orthorhombic Ga₂IrZn (space group Cmcm) | r2SCAN meta-GGA | ratio of absorption cross-section to particle volume for a small sphere suspended in water at wavelengths of 400 to 700 nm 13 μm²/μm³ | ratio of absorption cross-section to particle volume for a small sphere suspended in water at wavelengths of 700 to 1350 nm 4.2 μm²/μm³
ErCo2B2 (space group I4/mmm) | r2SCAN meta-GGA | ratio of absorption cross-section to particle volume for a small sphere suspended in water at wavelengths of 400 to 700 nm 20 μm²/μm³ | ratio of absorption cross-section to particle volume for a small sphere suspended in water at wavelengths of 700 to 1350 nm 6.5 μm²/μm³